Calculated properties

[HSE06 on r2SCAN+rVV10 geometries] Sc-doped anatase TiO2 (3 Sc substituting for Ti and 1 interstitial Sc per 16 formula units), lowest arrangement found, stress-free (remark: the same calculation in r2SCAN+rVV10 missed its lab check; the rutile cell can't hold a distortion that may lower it; these methods wrongly put other TiO2 phases below rutile): total-energy difference (this phase minus rutile) = -39.0 meV per formula unit
[DFT (LDA)] anatase TiO2 with 1 Sc for Ti and 1 interstitial H in 8 formula units, lowest arrangement found, stress-free (remark: the same calculation in r2SCAN+rVV10 missed its lab check; these methods wrongly put other TiO2 phases below rutile): total-energy difference (this phase minus rutile) = -5.1 meV per formula unit
[DFT-PBEsol] brookite TiO2 with 1 Sr for Ti and 1 O vacancy in 16 formula units, lowest arrangement found, stress-free (remark: the same calculation in r2SCAN+rVV10 missed its lab check; the rutile cell is partly reconstructed; the rutile cell can't hold a distortion that may lower it; the brookite cell is partly reconstructed; these methods wrongly put other TiO2 phases below rutile; the brookite cell's phonons weren't tested): total-energy difference (this phase minus rutile) = -66.5 meV per formula unit
[DFT-PBEsol] anatase polymorph of TiO2 with 1 O-site vacancy and substitution of 2 Ti by Er per 8 formula units, lowest arrangement found, stress-free (remark: the same calculation in r2SCAN+rVV10 missed its lab check; the anatase cell is probably only metastable; the anatase cell is partly reconstructed; these methods wrongly put other TiO2 phases below rutile): total-energy difference (this phase minus rutile) = -81.8 meV per formula unit